DFT results

We ran r2SCAN on LuTaSe4 (P2/c) and found that its a-axis lattice constant is 6.475 Å, its b-axis lattice constant is 6.941 Å, its c lattice constant is 6.728 Å, its mass per unit volume is 7.579 g/cm3, its mean nearest-neighbor separation is 2.564 Å and its cell angle beta (conventional cell) is 103.2 deg.
We ran EAM (force field) on Ag6Au (R-3m) (under 5 GPa pressure) and found that its atomic volume is 16.7 A^3/atom.
We ran v2-sregTM on FeRuBa2O6 (Fm-3m) (uniaxial [111] strain of -1.5%) and found that its total magnetic moment per atom is 0.76 μB/atom.
When Cu3GeS4 (Pmn2_1) (with the lattice vectors of Ag3GeS4) is calculated with r2SCAN, the DOS near E_F (about ±0.4 eV) is 0.726 states/eV per atom.
When Ta2LuLaN4O2 (Fmm2) is calculated with r2SCAN, the median optical transition energy is 5.120 eV.
When double perovskite CuCs2SbCl6 is calculated with GAM, the theoretical energy gap is 1.15 eV. Experimentally, CuCs2SbCl6 (double perovskite, Fm-3m) has an optical gap of 1.5 eV (film, 298 K, direct, UV-Vis Tauc plot).
We ran r2SCAN on AlCu3Nb (Cmcm) (uniaxial [001] strain of +0.75%) and found that its a-axis lattice constant is 4.176 Å, its b-axis lattice constant is 15.38 Å, its c lattice constant is 4.190 Å, its mass per unit volume is 7.663 g/cm3, its mean nearest-neighbor separation is 2.558 Å and its d_min(Nb–first shell) is 2.623 Å.
We ran N12-SX on CdMg3O4 (Cmmm) and found that its conduction-band effective mass is 0.34 mₑ.
When Zn2OCl2 (Fddd) is calculated with PBEsol, the atomic volume is 16.6 A^3/atom.
We ran r2SCAN on HfScP2 (P4/mmm) and found that its atomic volume is 18.1 A^3/atom.
We ran r2SCAN on CuMn7O8 (P4/mmm) (with the lattice vectors of Mg7CuO8) and found that its incompressibility is 230 GPa.
When Ta4Hf4TeSe3 (I4mm) is calculated with rVV10, the DOS near E_F (about ±0.4 eV) is 0.622 states/eV per atom, the isotropic shear modulus μ (Hill approximation) is 40.04 GPa, the E_VRH is 98.36 GPa, the stiffness matrix element C11 is 222.0 GPa, the stiffness matrix element C13 is 30.24 GPa and the stiffness matrix element C33 is 49.68 GPa.
When MoCrP2 (P-3m1) is calculated with HSEsol, the DOS near E_F (about ±0.4 eV) is 0.321 states/eV per atom.
When InZnLa (P6_3mc) is calculated with PBEsol, the formation energy per atom is -0.50 eV/atom.
We ran PBEsol on InPd6Gd2 (P-3m1) and found that its lowest zone-center optical phonon frequency (negative if imaginary) is 60.99 cm^-1.
We ran HSE06 on CoMn3 (P6_3/mmc) (under 2 GPa pressure) and found that its theoretical energy gap is 0.00 eV.
We ran LDA on PdAgCsSe2 (Imm2) and found that its atomic volume is 26.2 A^3/atom.
We ran HSE06 on GaSe2 (P1) and found that its incompressibility is 20 GPa.
We ran vdW-DF-C09 on PtHf2S4Te2 (P3m1) (with the lattice vectors of Hf2ZrS4Te2) and found that its DOS near E_F (about ±0.2 eV) is 0.167 states/eV per atom.
When MgMnSe2 (P-4m2) is calculated with LDA, the directionally averaged hole effective mass (harmonic mean) is 0.333 mₑ, the largest on-site spin moment is 4.138 μ_B, the MCA energy (positive for easy-axis anisotropy) is 0.031 meV/atom, the uniaxial magnetocrystalline anisotropy constant K_u (positive for easy axis) is 0.196 MJ/m³ and the orbital contribution to the magnetic moment of the most magnetic element is 0.017 μ_B.
We ran HSE06 on Cu6LuS8 (Fm-3m) and found that its DOS near E_F (about ±0.4 eV) is 0.288 states/eV per atom.
When CrN (I4/mmm) (-3% uniaxial strain along [100]) is calculated with PBEsol, the c lattice constant is 4.066 Å, the mass per unit volume is 6.577 g/cm3, the mean nearest-neighbor separation is 2.026 Å, the d_min(Cr–first shell) is 2.026 Å, the longest center-to-vertex distance in the Cr coordination polyhedron is 2.033 Å and the average strain perpendicular to the loading direction is 0.887 %. When unstrained CrN (B1, Fm-3m) is measured, the density is 6.1 g/cm³ (X-ray density).
When Au2LaSbAs (P4/nmm) is calculated with HSE06, the DOS near E_F (about ±0.2 eV) is 0.211 states/eV per atom.
When Mn4Ru8SbAs3 (Pm-3m) (-1.5% uniaxial strain along [001]) is calculated with BEEF-vdW, the DOS near E_F (about ±0.4 eV) is 0.608 states/eV per atom, the spin polarization near the Fermi level is 81.84 %, the largest on-site spin moment is 3.496 μ_B, the energy relative to the unstrained structure is 2.176 meV/atom and the uniaxial tensile stress (negative in compression) is -3.252 GPa.
When C10H22MnN4O16P4 (P-1) (under 7.5 GPa pressure) is calculated with rVV10, the largest on-site spin moment is 4.247 μ_B.
We ran N12 on Ta2Hf3C3N2 (I4/mmm) and found that its formation energy per atom is -1.16 eV/atom.
When NiFe2B3 (R32) is calculated with LDA, the DOS near E_F (about ±0.2 eV) is 0.694 states/eV per atom.
When Ga2In2Te3S (Cmcm) is calculated with vdW-DF2 (remark: doubtful: it includes the strain energy of another functional's geometry), the relative energy E_rel (reference: Fmm2 ordering) is -1.915 meV/atom.
When B2AsSb (R3m) (with the lattice vectors of B2PSb) is calculated with PBEsol, the stiffness matrix element C13 is 68.46 GPa, the stiffness matrix element C33 is 348.6 GPa, the stiffness matrix element C44 is 98.02 GPa, the Poisson's ratio (Voigt–Reuss–Hill average) is 0.216, the aggregate compressional wave velocity V_P is 7.015 km/s and the isotropic aggregate V_S is 4.220 km/s.
When Al3Co4Ge (Pmmm) (uniaxial [001] strain of -3%) is calculated with WC, the atomic volume is 11.3 A^3/atom.
When GaBPAs (R3m) is calculated with BEEF-vdW, the directionally averaged hole effective mass (harmonic mean) is 0.209 mₑ, the isotropic shear modulus μ (Hill approximation) is 70.10 GPa, the E_VRH is 167.5 GPa, the stiffness matrix element C11 is 184.1 GPa and the stiffness matrix element C12 is 42.11 GPa.
We ran HSE06 on AlScAgLiS4 (I-4) and found that its atomic volume is 22.1 A^3/atom.